formula & space group & case & method & remark & result & lab value \\
\hline
rock-salt magnesium oxide & - & fluorine atom occupying an oxygen lattice site ($\mathrm{F_{O}}$), 1 out of 16 & PBEsol+D3(BJ) & doubtful: it includes the strain energy of another functional's geometry & substitution energy E$_{sub}$ 2.81 eV & - \\
wurtzite gallium arsenide (10-10) surface & - & thickness t = 6.9 Å & DFT (PBEsol) & - & electron affinity χ 3.94 eV & GaAs (F-43m): electron affinity 4.1 eV \\
GeSb$_{2}$Se$_{4}$ & R3m, #160 & - & optB86b-vdW & - & heat of formation -0.26 eV per atom & - \\
CuZnS2 & P3m1 & neutral Zn-on-Cu antisite, under +2% of biaxial strain in the (0001) plane, 36-atom cell & r2SCAN meta-GGA & - & DOS within ~0.4 eV of E$_{F}$ 0.462 states/eV per atom & - \\
ordered W$_{0.75}$Mo$_{0.25}$SSe & Pm, #6 & - & r2SCAN+D3(BJ) & - & cell parameter a 5.599 angstrom; cell parameter along the b axis 3.232 angstrom; lattice constant c 12.75 angstrom & - \\
ordered In$_{0.5}$Al$_{0.5}$P$_{0.5}$Sb$_{0.5}$ (11-20) surface & R3m, #160 & thickness t = 8.6 Å & HSE06@PBE & - & calculated minimum vertical band gap 1.725 eV & - \\
Au$_{3}$Pt$_{5}$ & I4/mmm, #139 & - & DFT (PBE) & - & DOS within ~0.4 eV of E$_{F}$ 0.931 states/eV per atom & - \\
C$_{2}$MoSi & P6$_{3}$mc, #186 & - & PET-MAD-S 1.6 (machine-learned potential) & - & minimum optical phonon frequency ω$_{min}$ at the Γ point (imaginary modes negative) 88.82 cm-1 & - \\
CHfNTi & R3m, #160 & - & DFT (PBEsol) & - & cell parameter a 3.125 angstrom; lattice constant c 15.24 angstrom & - \\
CdMg$_{2}$O$_{3}$ (1 1 0) surface & I4/mmm, #139 & thickness t = 8.9 Å & DFT (PBE) & doubtful: it includes the strain energy of another functional's geometry & E$_{surf}$ 0.41 J m-2 & - \\
PtRhRu$_{2}$ & Pmm2, #25 & - & SCAN & - & DOS within ~0.4 eV of E$_{F}$ 1.194 states/eV per atom & - \\
thallium gallium telluride (1 0 0) surface & I4/mcm, #140 & thickness t = 8.4 Å & DFT (PBEsol) & - & electron affinity χ 4.58 eV & - \\
rock-salt NaBr & Fm-3m & - & PBE+D3(BJ) & - & average electronic part of the relative permittivity 2.919; isotropically averaged refractive index n(λ → ∞) 1.708; linear birefringence (e-ray index minus o-ray index) 0.000 & electronic permittivity 2.62 (NaCl structure, square of refractive index), refractive index 1.6412 (B1, at 589 nm) \\
PdPt3Ge2Si2 & Pm & - & DFT (PBEsol) & - & mean nearest-neighbour (NN) distance of palladium for a coordination number of 10 2.699 angstrom; mean nearest-neighbour (NN) distance of platinum for a coordination number of 10 2.700 angstrom & - \\
Cd2Hg3ZnTe6 & Cm & (010) surface, 13.5 Å film & MACE-MPA-0 (machine-learned potential) & - & E$_{surf}$ 0.10 J m-2 & - \\
vanadium disulfide & P-3m1, #164 & ultrathin sheet, 1 monolayer & PBE+D3(BJ) & - & workfunction 5.43 eV & - \\
ordered Sn$_{0.25}$Ge$_{0.25}$Si$_{0.5}$O$_{2}$ & Immm, #71 & - & DFT (PBE) & - & m$_{e}$* 0.31 m0 & - \\
TiCrH & Amm2 & (010) surface, 6.4 Å film & PW91 & doubtful & workfunction 3.09 eV & - \\
ordered GaTe$_{0.5}$Se$_{0.5}$ & P3m1, #156 & - & DFT-LDA & - & heat of formation -0.40 eV per atom & - \\
LiN$_{3}$Si$_{2}$ & - & (110) surface slab, ca. 9 Å thick, in the ordered crystal's own setting & r2SCAN meta-GGA & - & electron affinity χ 1.56 eV & - \\
zirconium silicate & - & (001) surface slab, approximately 8 Å thick, with Se on the outermost O sites & DFT (PBEsol) & - & calculated minimum vertical band gap 0.775 eV & - \\
ordered GeTe$_{0.75}$S$_{0.25}$ & Pm-3m, #221 & - & RPBE & - & heat of formation -0.01 eV per atom & - \\
Be$_{2}$Si$_{2}$TaY & P-3m1, #164 & lanthanum atom occupying an yttrium lattice site ($\mathrm{La_{Y}}$), 1 out of 4 & PW91 & doubtful: it includes the strain energy of another functional's geometry & substitution energy E$_{sub}$ 0.67 eV & - \\
ordered Sn$_{0.5}$Ge$_{0.25}$Si$_{0.25}$O$_{2}$ & P2/m, #10 & - & DFT (PBEsol) & - & calculated largest energy gap near the Fermi level 1.458 eV; calculated E$_{LUMO}$ − E$_{HOMO}$ 1.458 eV & - \\